Simulation summary

[DFT-HSE06] alpha-Al₂O₃, molybdenum incorporated on the aluminum sublattice (Mo_Al), charge +1, spin 1, about C1 symmetry, nucleus: Al with 6 O at 1.83 to 1.99 Å, 3.54 Å from the atom with the most spin, mean of 2 alike (remark: the isotropic part lacks core polarization): principal ²⁷Al hyperfine coupling of smallest magnitude = 5.21 MHz, principal ²⁷Al hyperfine coupling of second-largest magnitude = 5.30 MHz, largest-magnitude principal value of the ²⁷Al hyperfine tensor = 7.72 MHz